Calculations on Ag2GeSeS2 [Cmc21] with DFT-PBEsol yield an average surface energy γ_avg of the Wulff particle of 0.25 J m⁻², a Wulff area fraction of the main facet family of 38 %, an equilibrium crystal shape (ECS) flatness of 1.3 and a formation energy at a particle size of 5 nm of -0.155 eV per atom.
Calculations on MgNi3P2 [C2/m] with DFT-PBEsol yield an average surface energy γ_avg of the Wulff particle of 1.354 J m⁻², a Wulff area fraction of the main facet family of 40 %, an equilibrium crystal shape (ECS) flatness of 1.02, an elongation of the crystal's equilibrium form of 1.05, an equilibrium morphology sphericity of 0.92 and a formation energy at a particle size of 5 nm of -0.509 eV per atom.